Simulation summary

Ti4GeSi3 [P21/m] by r²SCAN => energy of formation -0.75 eV per atom
ScVMn4 [R3m] by r²SCAN => energy of formation -0.03 eV per atom
La2YAuTe5 [Cmc21, No. 36] by r²SCAN+rVV10 => energy of formation -1.51 eV per atom
Ba6SrMg2 [C2/m, No. 12] by r²SCAN => energy of formation -0.01 eV per atom